AgInCl3Br (P1) | G0W0+BSE | binding energy E_bind of the lowest momentum-direct exciton 0.820 eV | lowest bright exciton energy 4.382 eV | refractive index n at 589 nm with electron-hole interaction 1.782
TaWCN (Pmm2) | r2SCAN+SOC | V/N 10.6 Å^3/atom
wolframite-type InVO4, -1.5% isotropic strain within the (001) plane | r²SCAN | min. optical phonon freq. at Γ (imag. as negative) 86.22 cm⁻¹ | average high-frequency dielectric constant 6.179 | polarization-averaged long-wavelength refractive index 2.486
PtNbSe4 (P2/m), lattice parameters set to ZrNbSe4 values | r2SCAN+D3(BJ) | min. optical phonon freq. at Γ (imag. as negative) -119.7 cm⁻¹
antiperovskite Co3InN, lattice parameters set to Co3PdN values | PBEsol+SOC | calculated bandgap energy 0.00 eV
AlHBr (Immm) | PBEsol (remark: without LO-TO splitting) | maximum zone-center phonon frequency (no LO-TO splitting) 4074 cm⁻¹
ordered Cd0.75Zn0.25Te (P3m1) | PET-OMat-S (machine-learned potential) | shear modulus (VRH average) 14.48 GPa | isotropic Young's modulus in the Voigt–Reuss–Hill (VRH) scheme 38.27 GPa | C11 55.26 GPa | C12 28.64 GPa | C13 21.61 GPa | C33 67.62 GPa
Ga2SbAs (R3m), 4 + 4 superlattice | PET-OMat-S (machine-learned potential) | V/N 26.9 Å^3/atom